DFT results

r²SCAN run on intermetallic SrMg2Pt (Cmcm) finished: E_form = -0.64 eV atom⁻¹
r²SCAN run on intermetallic Na4CuAu (I422) finished: E_form = -0.06 eV atom⁻¹
r²SCAN run on intermetallic BaCuGa (P-6m2) finished: E_form = -0.23 eV atom⁻¹
r2SCAN+rVV10 run on Rh2Si3Te3 (R-3) finished: E_form = -0.42 eV atom⁻¹